crystal; symmetry; case; method; result
B4N3P; Amm2, #38; substitutional Se on the P site, 1 in 8; HSE06 hybrid DFT; "theoretical widest gap near the Fermi level 1.238 eV; theoretical gap between filled and empty levels 0.000 eV"
PdRb2Cl3I; Amm2, #38; neutral Rb vacancy, 28-atom cell; r2SCAN meta-GGA; "net spin moment of the cell 1 μB; largest spin moment on one atom 0.224 μB"
Cr2Co5NiS8; I-4m2; -; DFT (PBEsol); "density of states within about 0.4 eV of the Fermi level 0.928 states/eV per atom; energy of mixing from CrNi3S4 and CrCo3S4 in the P-43m structure 2.647 meV/atom"
Y2IrNi; Amm2; -; r2SCAN+rVV10; energy of formation -0.64 eV per atom